Relaxed structures from a DFT study of these cases:
- the reaction Al(SCH3)2* + F* + CH3SH(g) → Al(SCH3)3* + HF(g) at a top Al atom (originally bonded to 3 O and 3 F) on fluorinated α-Al2O3(0001), with 15.3 F per nm²
- the reaction Al(SCH3)3* → Al vacancy + Al(SCH3)3(g) at a top Al atom (originally bonded to 3 O and 3 F) on fluorinated α-Al2O3(0001), with 15.3 F per nm²
- the reaction Al* + 3 F* → Al vacancy + AlF3(g) at a top Al atom (originally bonded to 3 O and 3 F) on fluorinated α-Al2O3(0001), with 15.3 F per nm²
- the reaction Al* + 3 F* + 3 CH3SH(g) → Al vacancy + Al(SCH3)3(g) + 3 HF(g) at a top Al atom (originally bonded to 3 O and 3 F) on fluorinated α-Al2O3(0001), with 15.3 F per nm²
- a top Al atom (originally bonded to 3 O and 3 F) carrying 2 SCH3 (the surface has 2 F fewer) on fluorinated α-Al2O3(0001), with 15.3 F per nm²
- a top Al atom (originally bonded to 3 O and 3 F) carrying 3 SCH3 (the surface has 3 F fewer) on fluorinated α-Al2O3(0001), with 15.3 F per nm²

They can include metastable forms and reference structures, such as a clean host or a free molecule. Learned potentials proposed many of the starting structures, and made any amorphous part.

A slab (Al42C3F39H9O42S3), relaxed in r2SCAN+rVV10 with the first 28 atoms held:
138
Lattice="12.5758 0 0 -6.2879 10.891 0 0 0 25" pbc="T T F"
F 10.91 0.639 6
F 1.387 1.123 6.001
F 3.873 1.349 6.001
F 6.419 2.195 6.001
F 9.472 2.679 6
F -0.618 2.905 6
F 1.928 3.751 6
F 4.981 4.235 6
F 7.466 4.461 6
F -2.563 5.307 6
F 0.489 5.791 6
F 2.975 6.017 6
F 5.521 6.863 6
F -4.002 7.347 6
F -1.516 7.573 6
F 1.03 8.419 6.001
F 4.082 8.903 6
F 6.568 9.129 6
F -3.462 9.975 6
F -0.409 10.459 6
F 2.077 10.684 6
Al 5.391 1.038 6.824
Al 0.899 2.593 6.824
Al 8.984 4.149 6.824
Al 4.492 5.705 6.824
Al 0.001 7.261 6.824
Al -4.491 8.817 6.824
Al 3.594 10.373 6.824
Al 6.288 3.633 7.145
Al 1.8 5.185 7.147
Al -2.694 6.741 7.145
Al 0.898 9.852 7.146
Al 2.673 0.511 7.161
Al 10.799 2.057 7.16
Al 5.395 8.322 7.167
O 9.575 0.931 8.044
O 2.312 2.132 8.043
O 6.982 7.83 8.049
O 4.28 0.075 8.072
O 6.768 0.55 8.068
O -0.197 1.63 8.083
O 5.125 2.485 8.061
O 7.865 3.193 8.059
O 10.37 3.664 8.068
O 0.631 4.045 8.061
O 3.387 4.758 8.064
O 5.879 5.229 8.077
O 8.713 5.586 8.071
O -1.111 6.294 8.071
O 1.386 6.779 8.069
O 4.222 7.154 8.083
O -3.097 8.317 8.064
O -0.28 8.702 8.072
O 2.468 9.41 8.063
O 4.974 9.895 8.094
O -4.771 10.245 8.085
Al 8.072 1.558 8.863
Al 3.608 3.132 8.861
Al -0.888 4.656 8.867
Al 7.191 6.225 8.871
Al 2.691 7.787 8.871
Al -1.806 9.326 8.873
Al -6.282 10.883 9.127
Al 5.402 1.029 9.407
Al 0.922 2.571 9.396
Al 8.973 4.154 9.402
Al 4.509 5.73 9.441
Al -0.005 7.252 9.429
Al -4.512 8.798 9.406
Al 3.589 10.394 9.406
O 8.336 0.108 10.241
O 11.128 0.505 10.208
O 1.173 0.997 10.211
O 3.901 1.687 10.217
O 6.69 2.03 10.242
O 9.161 2.527 10.215
O -0.601 3.2 10.224
O 2.219 3.603 10.232
O 4.708 4.084 10.248
O 7.451 4.764 10.23
O 0.215 5.616 10.249
O 2.976 6.345 10.246
O 6.606 9.383 10.24
O -3.2 9.798 10.223
O -2.281 5.102 10.261
O 5.812 6.739 10.299
O 8.307 7.156 10.254
O -1.523 7.875 10.257
O 1.291 8.255 10.255
O 3.779 8.769 10.253
O -0.717 10.302 10.27
Al 2.689 0.562 10.972
Al 10.74 2.03 10.974
Al 1.809 5.183 11.149
Al 5.388 8.454 11.096
Al 6.279 3.609 11.158
Al -2.683 6.699 11.162
Al 0.873 9.846 11.172
Al 8.086 1.538 11.469
Al 3.582 3.102 11.467
Al -0.873 4.612 11.47
Al 7.196 6.174 11.452
Al 2.7 7.78 11.468
Al -1.85 9.325 11.48
H 0.082 0.798 12.173
F 7.068 0.397 12.331
F 9.645 1.249 12.26
F 2.526 1.909 12.257
F 5.091 2.775 12.309
F 7.601 3.005 12.307
F -1.741 3.312 12.316
F 0.648 4.333 12.308
F 3.112 4.562 12.323
F 6.162 5.042 12.313
F 8.708 5.843 12.299
F -1.391 6.057 12.331
F 1.696 6.611 12.322
F 4.258 7.478 12.274
F -2.843 8.126 12.307
F -0.341 9.06 12.341
F 2.166 9.214 12.334
F -2.545 10.739 12.306
F 6.824 7.589 12.511
S 5.152 9.86 13.15
C -0.127 0.482 13.196
H 0.824 0.296 13.697
H -0.686 1.246 13.735
Al 6.481 8.338 14.217
H 3.518 6.208 14.422
H 3.415 7.938 14.844
S -4.158 9.118 14.877
C 3.741 6.955 15.179
S 5.529 6.933 15.573
H 3.218 6.706 16.099
H -5.501 10.648 16.255
C -4.743 9.887 16.44
H -3.876 10.361 16.894
H -5.141 9.132 17.115

A slab (Al42C3F39H9O42S3), relaxed in r2SCAN+rVV10 with the first 28 atoms held:
138
Lattice="12.5758 0 0 -6.2879 10.891 0 0 0 25" pbc="T T F"
F 10.91 0.639 6
F 1.387 1.123 6.001
F 3.873 1.349 6.001
F 6.419 2.195 6.001
F 9.472 2.679 6
F -0.618 2.905 6
F 1.928 3.751 6
F 4.981 4.235 6
F 7.466 4.461 6
F -2.563 5.307 6
F 0.489 5.791 6
F 2.975 6.017 6
F 5.521 6.863 6
F -4.002 7.347 6
F -1.516 7.573 6
F 1.03 8.419 6.001
F 4.082 8.903 6
F 6.568 9.129 6
F -3.462 9.975 6
F -0.409 10.459 6
F 2.077 10.684 6
Al 5.391 1.038 6.824
Al 0.899 2.593 6.824
Al 8.984 4.149 6.824
Al 4.492 5.705 6.824
Al 0.001 7.261 6.824
Al -4.491 8.817 6.824
Al 3.594 10.373 6.824
Al 6.286 3.632 7.148
Al 1.797 5.188 7.147
Al -2.695 6.739 7.143
Al 0.901 9.856 7.146
Al 2.673 0.512 7.163
Al 10.799 2.056 7.163
Al 5.396 8.325 7.167
O 9.573 0.936 8.036
O 6.987 7.825 8.037
O -3.091 8.313 8.049
O 4.279 0.084 8.076
O 6.766 0.557 8.063
O -0.191 1.635 8.087
O 2.31 2.133 8.055
O 5.109 2.479 8.08
O 7.859 3.195 8.062
O 10.37 3.665 8.072
O 0.635 4.046 8.068
O 3.377 4.757 8.073
O 5.874 5.219 8.071
O 8.71 5.584 8.072
O -1.108 6.291 8.069
O 1.392 6.781 8.071
O 4.218 7.151 8.074
O -0.274 8.698 8.064
O 2.471 9.414 8.066
O 4.971 9.903 8.082
O -4.762 10.253 8.09
Al 8.072 1.557 8.853
Al 3.594 3.132 8.865
Al -0.888 4.657 8.869
Al 7.182 6.222 8.872
Al 2.701 7.794 8.872
Al -1.8 9.321 8.851
Al -6.284 10.888 9.134
Al 5.373 1.03 9.429
Al 0.914 2.569 9.411
Al 8.97 4.165 9.408
Al 4.501 5.725 9.426
Al 0.014 7.254 9.424
Al -4.509 8.792 9.394
Al 3.605 10.395 9.404
O 8.345 0.129 10.23
O 11.122 0.535 10.183
O 6.664 2.044 10.249
O 9.153 2.541 10.222
O -0.606 3.211 10.235
O 4.692 4.071 10.24
O 7.451 4.781 10.244
O 8.316 7.165 10.241
O 1.322 8.265 10.245
O 6.58 9.377 10.181
O -3.133 9.756 10.178
O -0.669 10.285 10.231
O 1.175 1.02 10.256
O 3.837 1.659 10.307
O 2.198 3.601 10.281
O -2.287 5.11 10.275
O 0.219 5.627 10.251
O 2.991 6.357 10.257
O 5.8 6.715 10.253
O -1.496 7.857 10.257
O 3.819 8.777 10.261
Al 2.644 0.396 11.011
Al 10.733 2.027 10.999
Al 5.455 8.406 11.128
Al 0.91 9.861 11.143
Al 6.272 3.643 11.151
Al 1.807 5.225 11.164
Al -2.688 6.718 11.166
Al -1.764 9.312 11.449
Al 8.053 1.568 11.451
Al 3.567 3.118 11.463
Al -0.88 4.623 11.471
Al 7.173 6.24 11.461
Al 2.737 7.815 11.465
F -4.52 10.162 12.188
F -2.246 10.82 12.241
F 7.056 0.407 12.318
F 9.577 1.296 12.28
F 5.069 2.81 12.327
F 7.567 3.027 12.316
F -1.713 3.304 12.339
F 0.639 4.42 12.333
F 3.144 4.616 12.31
F 6.147 5.078 12.313
F 8.677 5.919 12.329
F -1.413 6.055 12.347
F 1.72 6.663 12.33
F 4.259 7.596 12.338
F 6.711 7.712 12.322
F -2.774 8.161 12.327
F -0.26 9.027 12.313
F 2.219 9.275 12.315
S 5.329 10.37 12.987
S 2.116 2 13.216
Al -5.178 10.802 13.645
H 4.133 1.234 14.351
H 3.423 10.67 14.402
C 3.386 1.998 14.541
H 4.061 9.013 14.508
C 4.325 10.068 14.475
H 3.837 2.986 14.554
H -4.393 7.81 14.772
H 6.495 8.289 15.061
C 7.515 8.356 15.435
H 4.89 10.338 15.365
H 2.878 1.814 15.484
S -4.506 10.102 15.59
H 7.561 7.928 16.434

A slab (Al42C3F39H9O42S3), relaxed in r2SCAN+rVV10 with the first 28 atoms held:
138
Lattice="12.5758 0 0 -6.2879 10.891 0 0 0 25" pbc="T T F"
F 10.91 0.639 6
F 1.387 1.123 6.001
F 3.873 1.349 6.001
F 6.419 2.195 6.001
F 9.472 2.679 6
F -0.618 2.905 6
F 1.928 3.751 6
F 4.981 4.235 6
F 7.466 4.461 6
F -2.563 5.307 6
F 0.489 5.791 6
F 2.975 6.017 6
F 5.521 6.863 6
F -4.002 7.347 6
F -1.516 7.573 6
F 1.03 8.419 6.001
F 4.082 8.903 6
F 6.568 9.129 6
F -3.462 9.975 6
F -0.409 10.459 6
F 2.077 10.684 6
Al 5.391 1.038 6.824
Al 0.899 2.593 6.824
Al 8.984 4.149 6.824
Al 4.492 5.705 6.824
Al 0.001 7.261 6.824
Al -4.491 8.817 6.824
Al 3.594 10.373 6.824
Al 6.293 3.63 7.146
Al 1.794 5.19 7.148
Al -2.694 6.737 7.145
Al 0.901 9.857 7.147
Al 2.669 0.511 7.158
Al 10.798 2.058 7.17
Al 5.394 8.323 7.16
O 9.573 0.93 8.035
O 6.981 7.822 8.045
O 4.273 0.083 8.078
O 6.767 0.559 8.072
O -0.195 1.638 8.092
O 2.31 2.131 8.051
O 5.115 2.483 8.069
O 7.87 3.191 8.068
O 10.376 3.664 8.075
O 0.63 4.049 8.073
O 3.379 4.759 8.07
O 5.877 5.215 8.063
O 8.718 5.581 8.065
O -1.106 6.3 8.073
O 1.391 6.785 8.075
O 4.216 7.149 8.072
O -3.097 8.318 8.052
O -0.277 8.708 8.072
O 2.466 9.413 8.061
O 4.974 9.895 8.079
O -4.774 10.251 8.087
Al 8.09 1.562 8.877
Al 3.596 3.131 8.857
Al -0.894 4.664 8.884
Al 7.2 6.198 8.865
Al 2.697 7.797 8.873
Al -1.807 9.323 8.857
Al 12.556 0.001 9.131
Al 5.41 1.049 9.41
Al 0.901 2.593 9.414
Al 8.997 4.127 9.433
Al 4.489 5.71 9.409
Al 0.003 7.264 9.433
Al -4.529 8.789 9.384
Al 3.587 10.406 9.401
O 8.327 0.116 10.231
O 11.112 0.499 10.193
O 1.167 1.016 10.233
O 6.689 2.055 10.243
O 4.715 4.084 10.236
O 7.472 4.78 10.244
O 5.8 6.686 10.228
O 8.307 7.166 10.232
O 3.805 8.77 10.225
O 6.585 9.391 10.218
O -3.199 9.777 10.188
O 3.884 1.694 10.259
O 9.201 2.509 10.253
O -0.596 3.208 10.275
O 2.221 3.611 10.254
O -2.277 5.131 10.255
O 0.22 5.637 10.257
O 2.999 6.37 10.268
O -1.518 7.893 10.254
O 1.297 8.278 10.263
O -0.731 10.323 10.274
Al 2.684 0.505 10.872
Al 5.444 8.313 10.989
Al 10.858 1.954 11.171
Al 6.301 3.644 11.16
Al 1.807 5.226 11.165
Al -2.689 6.721 11.155
Al 0.87 9.882 11.168
Al 8.096 1.573 11.459
Al 3.609 3.161 11.456
Al -0.898 4.628 11.484
Al 7.188 6.246 11.47
Al 2.719 7.841 11.479
Al -1.844 9.338 11.467
F 7.042 0.438 12.309
F 9.584 1.217 12.319
F 5.094 2.814 12.317
F 7.595 3.033 12.316
F -1.868 3.431 12.337
F 0.642 4.371 12.312
F 3.134 4.616 12.303
F 6.156 5.092 12.309
F 8.688 5.922 12.324
F -1.395 6.101 12.322
F 1.73 6.662 12.336
F 4.287 7.77 12.33
F 6.684 7.756 12.267
F -2.841 8.165 12.307
F -0.347 9.099 12.349
F 2.178 9.288 12.325
F -2.627 10.763 12.268
F 2.53 2.023 12.422
S -0.214 0.925 12.961
H -4.572 9.589 13.644
Al 1.56 1.82 14.07
H 10.558 0.044 14.286
C 11.323 0.795 14.465
H 10.862 1.756 14.679
C -4.409 9.575 14.717
H -3.645 8.835 14.946
S 1.462 3.769 15.054
H -5.338 9.297 15.212
H 11.954 0.489 15.299
S 2.467 0.294 15.356
H 3.157 3.048 16.663
C 2.117 3.36 16.716
H 1.528 2.583 17.196
H 2.049 4.277 17.297

A slab (Al42C3F39H9O42S3), relaxed in r2SCAN+rVV10 with the first 28 atoms held:
138
Lattice="12.5758 0 0 -6.2879 10.891 0 0 0 25" pbc="T T F"
F 10.91 0.639 6
F 1.387 1.123 6.001
F 3.873 1.349 6.001
F 6.419 2.195 6.001
F 9.472 2.679 6
F -0.618 2.905 6
F 1.928 3.751 6
F 4.981 4.235 6
F 7.466 4.461 6
F -2.563 5.307 6
F 0.489 5.791 6
F 2.975 6.017 6
F 5.521 6.863 6
F -4.002 7.347 6
F -1.516 7.573 6
F 1.03 8.419 6.001
F 4.082 8.903 6
F 6.568 9.129 6
F -3.462 9.975 6
F -0.409 10.459 6
F 2.077 10.684 6
Al 5.391 1.038 6.824
Al 0.899 2.593 6.824
Al 8.984 4.149 6.824
Al 4.492 5.705 6.824
Al 0.001 7.261 6.824
Al -4.491 8.817 6.824
Al 3.594 10.373 6.824
Al 6.288 3.628 7.147
Al 1.794 5.188 7.149
Al -2.692 6.738 7.142
Al 0.9 9.858 7.145
Al 2.671 0.514 7.164
Al 10.8 2.057 7.168
Al 5.395 8.326 7.16
O 9.577 0.934 8.037
O 6.984 7.821 8.039
O -3.092 8.315 8.05
O 4.272 0.085 8.082
O 6.765 0.56 8.061
O -0.198 1.639 8.094
O 2.309 2.138 8.056
O 5.104 2.478 8.08
O 7.866 3.194 8.064
O 10.376 3.664 8.076
O 0.633 4.047 8.082
O 3.373 4.755 8.078
O 5.875 5.213 8.062
O 8.719 5.581 8.065
O -1.104 6.294 8.071
O 1.393 6.782 8.071
O 4.218 7.149 8.068
O -0.274 8.7 8.063
O 2.468 9.416 8.057
O 4.974 9.904 8.08
O -4.766 10.251 8.09
Al 8.08 1.559 8.857
Al 3.59 3.125 8.882
Al -0.893 4.662 8.883
Al 7.197 6.202 8.856
Al 2.699 7.8 8.866
Al -1.798 9.321 8.853
Al 12.568 0.01 9.14
Al 5.375 1.04 9.426
Al 0.904 2.586 9.427
Al 8.997 4.138 9.424
Al 4.484 5.709 9.405
Al 0.015 7.257 9.425
Al -4.514 8.791 9.383
Al 3.595 10.414 9.398
O 8.329 0.129 10.218
O 11.115 0.501 10.221
O 1.179 1.027 10.23
O 6.67 2.061 10.228
O 9.185 2.52 10.241
O 4.702 4.076 10.227
O 7.473 4.791 10.234
O 5.801 6.685 10.22
O 8.315 7.169 10.234
O 1.315 8.275 10.244
O 3.812 8.776 10.217
O 6.579 9.384 10.189
O -3.157 9.748 10.19
O -0.688 10.292 10.227
O 3.837 1.671 10.322
O -0.602 3.201 10.287
O 2.205 3.602 10.311
O -2.275 5.128 10.262
O 0.227 5.632 10.261
O 2.998 6.379 10.257
O -1.498 7.87 10.253
Al 2.635 0.395 10.967
Al 5.444 8.314 10.972
Al 10.794 1.968 11.148
Al 6.295 3.668 11.127
Al 0.895 9.877 11.138
Al 1.815 5.242 11.172
Al -2.68 6.727 11.158
Al 8.038 1.585 11.434
Al 3.599 3.153 11.499
Al -0.882 4.628 11.482
Al 7.194 6.261 11.459
Al 2.732 7.851 11.467
Al -1.775 9.32 11.453
F -2.277 10.828 12.23
F 7.005 0.433 12.286
F 9.491 1.272 12.321
F 5.141 2.846 12.296
F 7.584 3.059 12.295
F -1.843 3.419 12.347
F 0.649 4.41 12.349
F 3.204 4.714 12.265
F 6.157 5.115 12.299
F 8.685 5.941 12.332
F -1.398 6.087 12.334
F 1.73 6.69 12.335
F 4.294 7.758 12.319
F 6.685 7.77 12.258
F -2.798 8.179 12.317
F -0.273 9.04 12.314
F 2.21 9.312 12.299
F -4.596 10.403 12.283
S 11.859 0.769 13.274
S 2.542 2.252 13.516
Al 1.368 0.332 13.785
H 4.625 1.184 14.207
H 10.223 1.868 14.621
C 3.982 1.96 14.61
C 11.289 1.699 14.736
H 4.521 2.899 14.693
H 7.822 7.997 14.671
H -0.77 2.654 14.8
H 6.277 8.829 14.97
C 7.278 8.642 15.357
H 11.481 1.108 15.63
H 3.588 1.669 15.581
S -4.366 10.204 15.621
H 7.197 8.159 16.328

A slab (Al42C3F39H9O42S3), relaxed in r2SCAN+rVV10 with the first 28 atoms held:
138
Lattice="12.5758 0 0 -6.2879 10.891 0 0 0 25" pbc="T T F"
F 10.91 0.639 6
F 1.387 1.123 6.001
F 3.873 1.349 6.001
F 6.419 2.195 6.001
F 9.472 2.679 6
F -0.618 2.905 6
F 1.928 3.751 6
F 4.981 4.235 6
F 7.466 4.461 6
F -2.563 5.307 6
F 0.489 5.791 6
F 2.975 6.017 6
F 5.521 6.863 6
F -4.002 7.347 6
F -1.516 7.573 6
F 1.03 8.419 6.001
F 4.082 8.903 6
F 6.568 9.129 6
F -3.462 9.975 6
F -0.409 10.459 6
F 2.077 10.684 6
Al 5.391 1.038 6.824
Al 0.899 2.593 6.824
Al 8.984 4.149 6.824
Al 4.492 5.705 6.824
Al 0.001 7.261 6.824
Al -4.491 8.817 6.824
Al 3.594 10.373 6.824
Al 6.291 3.629 7.146
Al 1.795 5.189 7.147
Al -2.694 6.738 7.143
Al 0.902 9.857 7.146
Al 2.667 0.512 7.165
Al 10.797 2.056 7.167
Al 5.395 8.325 7.161
O 9.574 0.931 8.034
O 6.979 7.827 8.044
O 4.271 0.085 8.084
O 6.766 0.557 8.069
O -0.195 1.64 8.092
O 2.311 2.135 8.055
O 5.113 2.479 8.078
O 7.865 3.19 8.066
O 10.371 3.664 8.068
O 0.636 4.05 8.071
O 3.377 4.754 8.079
O 5.875 5.212 8.063
O 8.711 5.582 8.06
O -1.102 6.299 8.063
O 1.394 6.784 8.072
O 4.216 7.147 8.07
O -3.096 8.32 8.055
O -0.275 8.705 8.066
O 2.47 9.414 8.062
O 4.976 9.897 8.083
O -4.772 10.248 8.09
Al 8.085 1.557 8.871
Al 3.597 3.123 8.868
Al -0.893 4.661 8.867
Al 7.193 6.207 8.858
Al 2.701 7.798 8.871
Al -1.804 9.326 8.854
Al 12.565 0.004 9.146
Al 5.396 1.039 9.422
Al 0.9 2.583 9.418
Al 8.991 4.138 9.418
Al 4.488 5.709 9.409
Al 0.012 7.264 9.42
Al -4.523 8.799 9.394
Al 3.602 10.403 9.403
O 8.339 0.117 10.234
O 11.114 0.509 10.198
O 1.188 1.009 10.224
O 6.684 2.042 10.249
O 9.185 2.514 10.237
O -0.611 3.24 10.241
O 4.706 4.078 10.243
O 7.467 4.77 10.238
O -2.282 5.152 10.225
O 5.799 6.68 10.224
O 8.303 7.161 10.224
O -1.515 7.88 10.236
O 3.82 8.767 10.233
O 6.589 9.391 10.232
O -3.198 9.776 10.223
O -0.706 10.298 10.25
O 3.874 1.688 10.299
O 2.204 3.604 10.294
O 0.225 5.646 10.254
O 2.998 6.366 10.269
O 1.313 8.274 10.251
Al 2.676 0.487 10.975
Al 5.461 8.309 11.018
Al 10.811 2.004 11.102
Al 6.302 3.631 11.149
Al -2.701 6.722 11.141
Al 1.797 5.237 11.169
Al 0.889 9.871 11.152
Al -1.799 9.29 11.446
Al 8.101 1.559 11.466
Al 3.596 3.176 11.476
Al -0.911 4.655 11.454
Al 7.191 6.22 11.457
Al 2.734 7.84 11.472
F 7.044 0.421 12.312
F 9.606 1.236 12.32
F 5.093 2.824 12.331
F 7.59 3.018 12.318
F -1.975 3.528 12.271
F 0.613 4.4 12.33
F 3.143 4.662 12.312
F 6.159 5.071 12.305
F 8.695 5.899 12.309
F -1.392 6.123 12.307
F 1.725 6.678 12.34
F 4.288 7.743 12.34
F 6.691 7.7 12.265
F -2.832 8.152 12.302
F -0.294 9.038 12.318
F 2.201 9.291 12.316
F -2.407 10.71 12.276
F -0.495 1.658 12.359
S 2.291 1.831 13.039
Al 0.165 1.302 13.912
H 4.422 1.459 14.104
S 6.53 10.022 14.14
C 3.389 1.386 14.424
H -1.529 4.259 14.553
H 4.134 10.119 14.637
H 3.152 0.371 14.733
H 0.215 4.583 14.757
C 5.013 9.702 15.125
H 3.176 2.089 15.226
C -0.674 4.161 15.217
H 4.91 8.621 15.182
S -0.417 2.41 15.686
H -0.882 4.69 16.145
H 5.113 10.113 16.127
